{"compound": "D022 VAl3", "system": "hafnium substituting for aluminum (Hf_{Al}) (site 2 of 2), substitution level 1/27", "method": "MS1", "average DOS within approximately ±0.4 eV of the Fermi level [states/eV per atom]": 0.260}
{"compound": "TiMo6Co intermetallic", "space_group": "C2/m, monoclinic", "system": "neutral vacancy on the molybdenum sublattice (V_{Mo}) (next to 1 Co, 10 Mo and 3 Ti), cell size N_atoms = 24", "method": "r2SCAN", "average DOS within approximately ±0.4 eV of the Fermi level [states/eV per atom]": 0.836, "spin polarization near the Fermi level [%]": 7.68, "total spin magnetic moment of the cell [μB]": 6.291, "largest local magnetic moment (spin contribution) [μB]": 1.847}
{"compound": "MgHf2Ga9 intermetallic", "space_group": "P4/mmm, tetragonal", "system": "zirconium substituting for hafnium (Zr_{Hf}), substitution level 1/8", "method": "r2SCAN", "average DOS within approximately ±0.4 eV of the Fermi level [states/eV per atom]": 0.366}
{"compound": "Sc3AsS2", "space_group": "Immm, orthorhombic", "system": "neutral arsenic self-interstitial (As_{i}), cell size N_atoms = 30", "method": "HSE06", "average DOS within approximately ±0.4 eV of the Fermi level [states/eV per atom]": 0.333}
{"compound": "La2Au3Al4Ge (lanthanum gold aluminum germanide)", "space_group": "C222, orthorhombic", "system": "silicon substituting for aluminum (Si_{Al}) (site 3 of 3), substitution level 1/12", "method": "HSE06", "average DOS within approximately ±0.4 eV of the Fermi level [states/eV per atom]": 0.305}
{"compound": "Ta2WAl intermetallic", "space_group": "P4/mmm, tetragonal", "method": "OFR2", "average DOS within approximately ±0.4 eV of the Fermi level [states/eV per atom]": 0.570}
{"compound": "CaCoGa4", "space_group": "Cmcm", "system": "Ge substituting for Ga (4-fold site), 3.12% Ge", "method": "HSE06", "average DOS within approximately ±0.4 eV of the Fermi level [states/eV per atom]": 0.368}
{"compound": "InGa7N7As", "space_group": "Pm, monoclinic", "system": "neutral vacancy on the nitrogen sublattice (V_{N}) (site 5 of 7), cell size N_atoms = 32", "method": "r2SCAN+SOC", "average DOS within approximately ±0.4 eV of the Fermi level [states/eV per atom]": 0.113}
{"compound": "Ta5Nb3N8 (tantalum niobium nitride)", "space_group": "Amm2, orthorhombic", "method": "OFR2", "average DOS within approximately ±0.4 eV of the Fermi level [states/eV per atom]": 0.180}
{"compound": "BaPt2P (barium platinum phosphide)", "space_group": "I41/amd, tetragonal", "system": "selenium substituting for phosphorus (Se_{P}), substitution level 1/8", "method": "r2SCAN", "average DOS within approximately ±0.4 eV of the Fermi level [states/eV per atom]": 0.274}
{"compound": "YB6 (yttrium boride)", "space_group": "Pm-3m, cubic", "method": "vdW-DF3-opt1", "average DOS within approximately ±0.4 eV of the Fermi level [states/eV per atom]": 0.124}
{"compound": "Mg5Zn", "space_group": "R32", "system": "neutral Mg vacancy (next to 10 Mg and 2 Zn), 48-atom cell", "method": "r2SCAN+D3(BJ)", "remark": "doubtful", "average DOS within approximately ±0.4 eV of the Fermi level [states/eV per atom]": 0.305}
{"compound": "NbS3-I", "system": "molybdenum substituting for niobium (Mo_{Nb}) (site 1 of 2), substitution level 1/8", "method": "rVV10", "average DOS within approximately ±0.4 eV of the Fermi level [states/eV per atom]": 0.235}
{"compound": "Mg2Ga intermetallic", "space_group": "P-62m, hexagonal", "method": "PBEsol", "average DOS within approximately ±0.4 eV of the Fermi level [states/eV per atom]": 0.337}
{"compound": "LaCuPdSb2 (lanthanum copper palladium antimonide)", "space_group": "Cmme, orthorhombic", "method": "r2SCAN+SOC", "average DOS within approximately ±0.4 eV of the Fermi level [states/eV per atom]": 0.396}
{"compound": "TaPtTe5", "space_group": "P21/m", "method": "HSE06+D3(BJ)", "average DOS within approximately ±0.4 eV of the Fermi level [states/eV per atom]": 0.211}
{"compound": "TaSi6C7", "space_group": "R3m", "method": "HSE03", "remark": "doubtful: the average over energy may be far from the value at the Fermi level itself, and can even change the other way", "average DOS within approximately ±0.4 eV of the Fermi level [states/eV per atom]": 0.121}
{"compound": "BaPd6Ge4 (barium palladium germanide)", "space_group": "P-6m2, hexagonal", "method": "HSE06", "average DOS within approximately ±0.4 eV of the Fermi level [states/eV per atom]": 0.341}
{"compound": "Ta2TiC3", "space_group": "P-3m1", "method": "r2SCAN", "average DOS within approximately ±0.4 eV of the Fermi level [states/eV per atom]": 0.296}
{"compound": "NbMo3Se6Te2", "space_group": "P1, triclinic", "system": "bismuth substituting for tellurium (Bi_{Te}) (next to 1 Mo and 2 Nb), substitution level 1/4", "method": "r2SCAN+D3(BJ)", "remark": "doubtful: the average over energy may be far from the value at the Fermi level itself, and can even change the other way", "average DOS within approximately ±0.4 eV of the Fermi level [states/eV per atom]": 0.211}
{"compound": "Cu2Al5 intermetallic", "space_group": "R-3m, rhombohedral", "system": "tin substituting for aluminum (Sn_{Al}) (next to 12 Al), substitution level 1/35", "method": "HSE06", "average DOS within approximately ±0.4 eV of the Fermi level [states/eV per atom]": 0.299}
{"compound": "Sn2Si4C3Ge3", "space_group": "Pm, monoclinic", "method": "PBEsol", "remark": "doubtful", "average DOS within approximately ±0.4 eV of the Fermi level [states/eV per atom]": 0.268}
{"compound": "six-layer hexagonal BaRuO3", "system": "hydrogen substituting for oxygen (H_{O}) (site 1 of 2), substitution level 1/18", "method": "r2SCAN+rVV10", "average DOS within approximately ±0.4 eV of the Fermi level [states/eV per atom]": 0.609}
{"compound": "MnPt4PdAs (manganese platinum palladium arsenide)", "space_group": "P4/mmm, tetragonal", "system": "neutral platinum-on-palladium antisite defect (Pt_{Pd}), cell size N_atoms = 28", "method": "PBEsol", "average DOS within approximately ±0.4 eV of the Fermi level [states/eV per atom]": 0.445, "spin polarization near the Fermi level [%]": 38.53, "total spin magnetic moment of the cell [μB]": 17.85, "largest local magnetic moment (spin contribution) [μB]": 3.929}
{"compound": "Ta3WTi2C6", "space_group": "P-1", "system": "neutral Ta-on-Ti antisite, 24-atom cell", "method": "r2SCAN", "average DOS within approximately ±0.4 eV of the Fermi level [states/eV per atom]": 0.291}
{"compound": "UFe5Si3 (uranium iron silicide)", "space_group": "P4/mmm, tetragonal", "system": "neutral vacancy on the iron sublattice (V_{Fe}) (14-fold site), cell size N_atoms = 36", "method": "PBEsol", "remark": "doubtful", "average DOS within approximately ±0.4 eV of the Fermi level [states/eV per atom]": 1.096, "spin polarization near the Fermi level [%]": -30.62, "total spin magnetic moment of the cell [μB]": 7.24, "largest local magnetic moment (spin contribution) [μB]": 2.207}
{"compound": "IrNi2Zn4 intermetallic", "space_group": "I4/mmm, tetragonal", "system": "manganese substituting for iridium (Mn_{Ir}), substitution level 1/4", "method": "vdW-DF-C09", "average DOS within approximately ±0.4 eV of the Fermi level [states/eV per atom]": 0.440, "spin polarization near the Fermi level [%]": -19.20, "total spin magnetic moment of the cell [μB]": 2.681, "largest local magnetic moment (spin contribution) [μB]": 2.710}
{"compound": "A15 Nb3Pt", "system": "nickel substituting for platinum (Ni_{Pt}), 12.5% Ni substitution", "method": "AM05", "remark": "doubtful: the average over energy may be far from the value at the Fermi level itself, and can even change the other way", "average DOS within approximately ±0.4 eV of the Fermi level [states/eV per atom]": 1.110}
{"compound": "LaPt3B", "space_group": "P4mm", "method": "HSE06", "average DOS within approximately ±0.4 eV of the Fermi level [states/eV per atom]": 0.120, "Voigt–Reuss–Hill shear modulus [GPa]": 65.47, "E_Hill [GPa]": 174.9, "elastic stiffness constant C11 [GPa]": 253.0, "elastic stiffness constant C12 [GPa]": 151.3, "elastic stiffness constant C13 [GPa]": 131.5}
{"compound": "SrRu2SiP", "space_group": "I4mm, tetragonal", "method": "HSE06", "average DOS within approximately ±0.4 eV of the Fermi level [states/eV per atom]": 0.332}
{"compound": "Ge3Si7C2", "space_group": "Cm, monoclinic", "system": "neutral vacancy on the silicon sublattice (V_{Si}) (site 4 of 7), cell size N_atoms = 36", "method": "MS0", "average DOS within approximately ±0.4 eV of the Fermi level [states/eV per atom]": 0.155}
{"compound": "CaPdZn11 intermetallic", "space_group": "P-1, triclinic", "method": "r2SCAN", "average DOS within approximately ±0.4 eV of the Fermi level [states/eV per atom]": 0.310}